Simulation summary

r2SCAN+rVV10 gives a freestanding (011)-oriented Hf₀.₅Zr₀.₅O₂ thin film 8 cation layers thick, cut from the ferroelectric orthorhombic Pca2_1 phase (polar axis: c, ordering: alternate Hf and Zr planes, adsorbate loading per face: 1 HCl per 37 Å²) (remark: not checked against measurements; it may have no barrier to the lower form; only metastable) a Δd_1,2/d_bulk (cation layers counted from the positive-polarization face) of -17.9 %, a Δd_2,3/d_bulk (cation layers counted from the positive-polarization face) of 10.4 %, a Δd_3,4/d_bulk (cation layers counted from the positive-polarization face) of -3.5 % and a Δd_4,5/d_bulk (cation layers counted from the positive-polarization face) of 5.8 %.